{"formula": "(10-10) wurtzite zinc sulphide surface", "case": "slab thickness = 9.7 Å", "xc": "DFT (LDA)", "surface energy σ [J/m²]": 0.6}
{"formula": "C49 zirconium disilicide", "case": "neutral vacant Si site (next to 4 Si and 4 Zr), 30-site supercell, μ_Si at the Si-rich limit", "xc": "rSCAN", "remark": "doubtful: it includes the strain energy of another functional's geometry", "defect formation energy [eV]": 1.7}